Calculations on the point defect V$_{\mathrm{Mg}}$ in Mg$_2$SeS (space group P3m1) (site at 0 0 0, multiplicity 1, Wyckoff letter a) with r2SCAN with HSE06 band edges yield an emission FWHM at room temperature for electron capture in charge state -1 of 0.43 eV.